Computed values

HS–Si–NH–Si–Cl dimers at +0.5% strain
functional: VASP (PBE, half hole)
N 1s chemical shift: -1.22 eV
ΔEB(Si 2p) of the right atom: 1.26 eV